Computed values

Within GGA-PBEsol, NaAgZnSnS$_{4}$ (I-4, tetragonal) is found to have a CBM effective mass of 0.18 m₀.
Within HSE06 hybrid DFT, CdSiP2 (I-42d) is found to have a theoretical min. direct gap of 2.015 eV. As measured, it has a smallest direct gap of 2.71 eV (chalcopyrite, 90 K, thermoreflectance).
Within MACE-MPA-0 (machine-learned potential), SrNi2Si2N (I4/mmm) (+3% uniaxial strain along [100]) is found to have a strain energy E$_{s}$ of 4.542 meV/atom and a tension-positive uniaxial stress of 3.319 GPa.
Within r2SCAN meta-GGA, Al$_{2}$SiO (I-42d, tetragonal) is found to have a formation energy from the elements of -0.95 eV/atom.
Within r2SCAN meta-GGA, Mg$_{2}$SeTe (I-42d, tetragonal) (+2.4% biaxial strain in the (001) plane, other dimensions held) is found to have a frequency of the lowest Γ-point optical mode (negative values denote imaginary frequencies) of 72.75 cm⁻¹, an average high-frequency dielectric constant of 4.656, a polarization-averaged long-wavelength refractive index of 2.158 and an extraordinary minus ordinary refractive index of -0.004.
Ga$_{2}$Al$_{4}$PNAs$_{4}$ (Cm, monoclinic) was studied in HSE06 hybrid DFT, where its volume per atom equals 20.0 A^3/atom.
Within HSE06 hybrid DFT, MgCdHgZnS4 (Pm) is found to have a theoretical min. direct gap of 2.232 eV.
HgSnF$_{6}$ (R-3, rhombohedral) was studied in PET-OMat-S (machine-learned potential), where its volume per atom equals 16.9 A^3/atom.
Al7P4As3 (R3m) was studied in GGA-PBEsol, where its static dielectric constant ε$_{0}$ equals 10.9.
Within DD-PBE0, GaAl$_{5}$Sb$_{6}$ (Pmm2, orthorhombic) is found to have a theoretical min. direct gap of 1.431 eV.
HfTi$_{2}$Al$_{4}$ (I4/mmm, tetragonal) was studied in TM, where its density of states N(E) averaged over approximately E$_{F}$ ± 0.2 eV equals 0.711 states/eV per atom.
Sc$_{2}$HfAg (P4/mmm, tetragonal) was studied in vdW-DF3-opt2, where its volume per atom equals 20.9 A^3/atom.
Within TM, PdRh$_{2}$Pt (I-4m2, tetragonal) is found to have a density of states N(E) averaged over approximately E$_{F}$ ± 0.2 eV of 1.649 states/eV per atom and a ⟨v$_{F}$⟩ of 3.214 10⁵ m/s.
Within r2SCAN meta-GGA, LiScAuTl (F-43m, cubic) is found to have a mass density of 10.19 g/cm3, an average nearest-neighbor distance of 2.884 angstrom, an a-axis lattice constant of 6.661 angstrom and an average of the 8 shortest interatomic distances from the Tl site of 2.884 angstrom.
ZrMo$_{2}$N$_{3}$ (P-6m2, hexagonal) was studied in GGA-PBEsol, where its density of states N(E) averaged over approximately E$_{F}$ ± 0.4 eV equals 0.501 states/eV per atom, its arithmetic mean of the Voigt and Reuss shear moduli equals 137.1 GPa, its polycrystalline Young's modulus (Hill) equals 360.2 GPa, its C$_{11}$ equals 532.8 GPa, its C$_{12}$ equals 217.3 GPa and its C$_{13}$ equals 224.2 GPa.
Within rigid-ion Morse (force field), Sr$_{3}$ZnO$_{4}$ (Cmmm, orthorhombic) (remark: doubtful: it relaxed to a cell whose proportions differ from the given one's by over 8%) is found to have an arithmetic mean of the Voigt and Reuss shear moduli of 34.71 GPa, a polycrystalline Young's modulus (Hill) of 89.87 GPa, a Poisson's ratio (Hill) of 0.294, a longitudinal sound velocity v$_{l}$ (polycrystalline) of 4.721 km/s, a transverse wave speed c$_{T}$ in a polycrystalline solid of 2.548 km/s and a Debye temperature Θ$_{D}$ from the average sound velocity of 341.6 K.